First-principles data

| Formula | Symmetry | Theory | Remark | Result |
|---|---|---|---|---|
| Li2Be2PAs | P-6m2 | PBEsol | - | hole effective mass (harmonic mean over directions) 0.379 m_0; G_VRH 42.05 GPa; modulus of elasticity (Hill average) 100.4 GPa; elastic stiffness coefficient c11 205.1 GPa; elastic stiffness coefficient c12 53.41 GPa |
| orthorhombic PbCd2S3 | Imm2, #44 | N12 | doubtful | hole effective mass (harmonic mean over directions) 1.367 m_0 |
| LaAuOS | P4/nmm | r2SCAN | - | hole effective mass (harmonic mean over directions) 0.563 m_0 |
| monoclinic SnHgS2 | C2, #5 | r2SCAN | doubtful: it relaxed to a cell whose proportions differ from the given one's by over 8% | hole effective mass (harmonic mean over directions) 0.581 m_0 |
| monoclinic Ga4TeSe2S | Pm, #6 | r2SCAN+D3(BJ) | - | hole effective mass (harmonic mean over directions) 0.356 m_0 |
| monoclinic ZrTiHfS6 | Cm, #8 | r2SCAN+D3(BJ) | - | hole effective mass (harmonic mean over directions) 0.713 m_0 |
| rhombohedral AgLaTe2 | R-3m, #166 | r2SCAN+D4 | - | hole effective mass (harmonic mean over directions) 0.517 m_0 |
| SnPb2S2I2 | C2/m | PBEsol | - | hole effective mass (harmonic mean over directions) 0.396 m_0; highest phonon frequency at q = 0 for the cell used in the calculation 224.3 1/cm; energy of mixing ΔE_mix (reference states: Pb3S2I2 and Sn3S2I2, both in space group C2/m) 3.629 meV per atom |